DFT (r2SCAN) gives Pd₂TiGe [I4/mmm] a first-neighbor distance r(Pd–Ge) of 2.76 Å and a first-neighbor distance r(Pd–Ti) of 2.76 Å.
DFT (r2SCAN) gives Mo₃Se₃I [R3̄] a formation enthalpy of -0.59 eV/atom.